Simulation summary

HSE06 hybrid DFT run on β-silicon nitride (P63/m), V(N)–C(Si) center, charge -2, spin 1/2, on the N site with 3 Si at a mean 1.74 Å, about C1 symmetry, nucleus: Si with 3 N at 1.80 to 2.03 Å and 1 C at 1.97 Å, 1.97 Å from the atom with the most spin (remark: the isotropic part lacks core polarization) finished: ²⁹Si Fermi contact term = -29.0 MHz, silicon-29 dipolar hyperfine coupling constant (A∥ − A_iso)/2 = 1.75 MHz
r2SCAN+rVV10 with HSE06 band edges run on aluminum antimonide (F-43m), Ru(Al) defect finished: zero-phonon line (ZPL) for electron capture at q = +1 = 1.06 eV
detailed balance with unit sticking on optB88-vdW//rev-vdW-DF2 run on cyclo-C(CH2)CHCHCHCH_ads at the Ir(111) surface (remark: the same calculation in rev-vdW-DF2 missed its lab check on binding energies) finished: log10 of the thermal desorption rate constant k_des in s⁻¹ at 200 °C = -17.8, log10 of the thermal desorption rate constant k_des in s⁻¹ at 300 °C = -11.4, log10 of the thermal desorption rate constant k_des in s⁻¹ at 400 °C = -6.9
optB88-vdW//r2SCAN+rVV10 run on amorphous SiO2 with 4.1×10¹⁴ OH/cm², reaction Mo(CO)6 → Mo(CO)5* + CO at a full inhibitor layer of bis(dimethylamino)dimethylsilane (bound by SiMe2(NMe2)2 + H* → SiC4H12N* + C2H7N; 2.1 per nm²), less one molecule per cell,, 1.45 nm² supercell (remark: not checked against measurements; one patch of a glass that a learned potential made; the reference layer relaxed to a lower form; the slab has a lower form) finished: saddle-point energy relative to the isolated reactants = 0.59 eV, activation barrier from the adsorbed state = 1.40 eV, ΔETS = ETS(with inhibitor) − ETS(without inhibitor), best site on each surface = 0.44 eV, reaction energy to the adsorbed products, relative to the separated reactants = 0.42 eV, ΔE_rxn (separated reactants → separated products) = 0.67 eV
r2SCAN meta-GGA run on Ru2Al3 (I4/mmm), Mg(Ru) defect (remark: not checked against measurements) finished: ΔEf relative to the most stable Mg site (Ru-rich limit set by E_f = 0 for a native defect) = 2.63 eV, ΔEf relative to the most stable Mg site (Al-rich limit set by E_f = 0 for a native defect) = 0.00 eV, formation energy above that of the most favorable Mg site, for chemical potentials at the middle of their allowed range = 0.85 eV
CCSD(T)//ωB97X-D3(BJ) run on the gas-phase dissociative electron attachment e⁻ + CoHF → CoH⁻ + F (remark: not checked against measurements; a ground state's spin is unsure) finished: 0 K thermochemical threshold energy = 4.55 eV
optB88-vdW//rev-vdW-DF2 run on hydrogen transfer from adsorbed CH2CHC to the N-terminated ε-TaN(10-11) surface to form adsorbed CHCHC (remark: not checked against measurements) finished: reaction energy for separately adsorbed reactants and products = -0.18 eV
rev-vdW-DF2 run on inward diffusion of F at the Ni/Si-terminated NiSi(111) surface, axes b < a < c, the most weakly bound atom of an adsorbed layer of 5.2 F atoms/nm² (4 per cell), with the others left on the surface, from its most stable site on the surface to that up to 2.15 Å deep (remark: not checked against measurements; a whole plane shifted sideways, so it may depend on the slab's size; the saddle leads to a state with another adatom moved) finished: rate prefactor ν at 300 °C = 1.9e+12 s⁻¹
ωB97M-V//ωB97X-D3(BJ) run on intermediate in the gas-phase exchange of ligands between MoF6 and AlH(CH3)2 to give MoHF5 and Al(CH3)2F, singlet, both breaking and forming bonds present (remark: not checked against measurements) finished: enthalpy relative to the separated reactants at 298 K = -122.1 kJ/mol
r2SCAN+rVV10 run on polar o-HfO2 co-doped on the cation sublattice with La (6.25%) and Mo (3.12%), zero stress, one Hf29La2MoO64 special quasirandom structure (SQS) finished: ⟨Z*⟩ of La = 4.34 e, ⟨Z*⟩ of Hf = 5.23 e, ⟨Z*⟩ of Mo = 6.23 e, ⟨Z*⟩ of O = -2.60 e
PBEsol at r2SCAN's lattice run on hafnia (Pca21), H(i)–N(O) center, charge -2, at a 4-fold site of O, C1 symmetry, local vibrational mode: the 2nd highest of 3 finished: harmonic vibrational wavenumber = 1253 1/cm
one-shot HSE06 on r2SCAN+rVV10 orbitals and geometries run on isolated slab with 5 metal-atom layers built from bulk P21/c ZrO2 in the (111) orientation, bare slab, in-plane cell relaxed, areas from the unrelaxed cell (remark: not checked against measurements) finished: surface energy σ (mean of both faces) = 1.2 J/m², energy above the bulk monoclinic (P21/c) polymorph = 361.1 meV per cation
r2SCAN+rVV10 run on tetragonal (P42/nmc) Hf0.5Zr0.5O2 with Si on 6.25% of the cation sites, clamped to the polar phase's (001) plane at -2% biaxial strain, in its own lowest orientation, one quasi-random Hf15Zr15Si2O64 cell (remark: not checked against measurements; the tetragonal cell is distorted, and is tetragonal only on average) finished: ε∞ (mean) = 4.77
RPBE on rescaled r2SCAN geometries run on WSi2 (I4/mmm), free-standing 1.65 nm diameter [110] nanowire, 72 atoms per repeat, as W24Si48 (remark: this method missed its lab check on elements' work functions) finished: WF = 4.35 eV
DD-RSH-CAM run on hexagonal gallium(III) nitride, W(i) defect finished: nearest-neighbour distance dNN of W (neighbour: N), charge +5 = 1.77 Å, nearest-neighbour distance dNN of W (neighbour: N), charge +4 = 1.77 Å, nearest-neighbour distance dNN of W (neighbour: N), charge +3 = 2.05 Å, nearest-neighbour distance dNN of W (neighbour: N), charge +2 = 1.96 Å, nearest-neighbour distance dNN of W (neighbour: N), charge 0 = 2.03 Å
r2SCAN+rVV10 run on Si(100)-(2×1), with one H on each dimer atom, after replacing 5.1 H per nm² by F, 1.18 nm² cell (remark: this method missed its lab check on level shifts) finished: HOMO level of the slab's upper half relative to vacuum = -6.32 eV, E_LUMO − E_vac for the upper half of the slab = -5.05 eV
RPBE on r2SCAN+rVV10 geometries run on single Ir adatom on free-standing pristine monolayer 1H-MoS2 under 4% biaxial tensile strain (remark: not checked against measurements; a trap on the path costs more to leave) finished: through-sheet diffusion barrier from where the atom lands = 1.20 eV
PBE0-D3(BJ)//ωB97X-D3(BJ) run on the gas-phase dissociative electron attachment e⁻ + CFClBr2 → CFClBr⁻ + Br (remark: not checked against measurements) finished: 0 K thermochemical threshold energy = 0.41 eV
r2SCAN meta-GGA run on a-InGaZnO (In:Ga:Zn = 1:3:6), Zn atom (bonded to 4 O; 3.99 Å from the defect) at interstitial H (charge +1; as a hydroxyl; nearest metals Ga at 2.3 Å, Zn at 2.5 Å, In at 2.6 Å, In at 2.9 Å and Ga at 2.9 Å) (remark: such values missed their lab check; a learned potential made the glass) finished: zinc-67 quadrupolar coupling C_Q = 20.8 MHz, electric field gradient asymmetry parameter = 0.68
harmonic transition-state theory on RPBE//rev-vdW-DF2 run on dissociation of adsorbed Al(CH3CH(CH2)CH3)Cl into adsorbed Al(CH3CH(CH2)CH3) and adsorbed Cl on the Al-terminated Al3Ti(110) surface finished: 200 °C forward rate constant, log10(k/s⁻¹) = 10.0, 300 °C forward rate constant, log10(k/s⁻¹) = 10.5, 400 °C forward rate constant, log10(k/s⁻¹) = 10.8, 300 °C reverse rate constant per site at unit coverages, log10(k/s⁻¹) = 12.0
HSE06 (partly with r2SCAN force constants) + T-matrix and Boltzmann transport run on alpha-Al2O3 (R-3c), Mo on Al's site, charge +3, no free-carrier scattering, 1e20 defects/cm³, averaged over directions (remark: the same calculation in r2SCAN missed its lab check on dopants that give free carriers; the defect's scattering is probably a little low; may not be converged in the phonon mesh) finished: κ_lat(200 K) = 39.1 W/m·K, κ_lat(400 K) = 19.1 W/m·K, κ_lat(600 K) = 13.4 W/m·K
optB88-vdW//rev-vdW-DF2 run on bond scission of adsorbed CHNH that gives HCN* and H* on molybdenum (111) (remark: not checked against measurements) finished: reaction energy for separately adsorbed reactants and products = -0.68 eV
HSE06 ΔSCF on r2SCAN geometries run on Ga-Zn-O in the amorphous phase (Ga:Zn at. ratio 1:5), Ga atom (neighbours O at 1.81, 1.83 and 1.91 Å; H at 1.59 Å; nearest metal Zn at 2.87 Å; 1.59 Å from the defect) at an O vacancy holding one H (charge +1; as H on metal; the missing O was bonded to 2 Ga and 1 Zn; nearest metals Ga at 1.7 Å, Zn at 1.8 Å, Ga at 3.0 Å, Zn at 3.5 Å and Zn at 3.5 Å) (remark: not checked against measurements; a learned potential made the glass; includes a lasting rearrangement of the glass; without the cell's charged background, about 0.2 eV higher per unit of positive charge) finished: Ga 2p BE shift vs. mean Ga BE of the defect-free film = 0.17 eV
G0W0@r2SCAN + r2SCAN relaxation energies run on zircon-type hafnium orthosilicate, As(O) defect (remark: an unsure finite-size correction; the host's gap may be too narrow; not converged with the cell's size; not checked against measurements) finished: (+3/+5) thermodynamic transition level above the valence band edge = 2.82 eV